Calculations on C8H13I2NO in P21 with r2SCAN+rVV10 yield a closest H–N contact distance of 1.04 Å, a closest C–H contact distance of 1.08 Å, a closest C–O contact distance of 1.23 Å, a closest C–I contact distance of 2.09 Å and a closest H–I contact distance of 2.48 Å. Calculations on GdI in R-3m with r2SCAN+rVV10 yield an Im ε_inter at ħω = 0.5 eV of 4.3, an Im ε_inter at ħω = 0.75 eV of 3.3, an Im ε_inter at ħω = 1 eV of 3.8, an Im ε_inter at ħω = 1.25 eV of 8.5, an Im ε_inter at ħω = 1.5 eV of 5.3 and an Im ε_inter at ħω = 2 eV of 5.3. Calculations on FeSnF4 in C2/c, monoclinic with r2SCAN+U yield an electron effective mass for density of states calculations of 1.7 m0, a conduction-band effective DOS at room temperature of 5.4e+19 cm⁻³, a spacing of the two lowest conduction bands in the spin channel of the CBM of 0.00 eV, a valence-band hole effective mass of 7.6 m0, a density-of-states mass m_d* for holes of 6.0 m0 and an effective density of states at the valence band edge at room temperature of 3.7e+20 cm⁻³. Calculations on AgFeF5 in C2/c, monoclinic with r2SCAN+U yield a closest Fe–F contact distance of 1.89 Å and a closest Ag–F contact distance of 2.08 Å. Calculations on Na4ScPu3Se8 in R-3m, rhombohedral with r2SCAN+rVV10 yield an electron effective mass for density of states calculations of 17 m0, a conduction-band effective DOS at room temperature of 1.8e+21 cm⁻³, a spacing of the two lowest conduction bands in the spin channel of the CBM of 0.00 eV, a separation between the spin-up and spin-down conduction band minima of 0.59 eV, a density-of-states mass m_d* for holes of 18 m0 and an effective density of states at the valence band edge at room temperature of 1.9e+21 cm⁻³. Calculations on Sn4SI6 in C2/m with r2SCAN+rVV10 shifted to the HSE06 gap yield a refractive index (589 nm, 42° from c) of 3.12, a refractive index n at 38° from [100] (λ = 589 nm) of 3.16 and a refractive index along the b axis at 589 nm of 3.34. Calculations on Cu2PdF6 in C2/c with r2SCAN+U yield an energy above the hull (EAH) of 118 meV per atom and a density of 4.52 g/cm3. Calculations on Mg6Ag2Al in Immm, orthorhombic with DFT (r2SCAN) yield a cell volume per atom of 21 A^3/atom. Calculations on ZrPt9Al2 in P4/mmm, tetragonal with DFT (r2SCAN) yield a density of states at the Fermi level of 0.55 per eV per atom. Calculations on Si3CCl8 in P-1, triclinic with r2SCAN+rVV10 yield an effective mass of holes at an angle of 5° to [111] of 5.2 m0, an effective mass of holes at 19° to the a-axis of 9.0 m0 and an effective mass of holes at an angle of 11° to [01−1] of 42 m0. With DFT (r2SCAN), we obtain for hexagonal perovskite Ba5Nb4O15 a Pugh's ductility index (B/G) of 1.94, a speed of sound (longitudinal) of 5.75 km s⁻¹, a S-wave velocity V_S of 3.18 km s⁻¹, a Debye-averaged speed of sound of 3.54 km s⁻¹, a Debye characteristic temperature of 434 K and a minimal lattice thermal conductivity (k_min) of 1.1 W/(m·K). Calculations on CuInVO5 in P21/c with DFT (r2SCAN) yield a net magnetic moment μ of 0.0 μB/atom.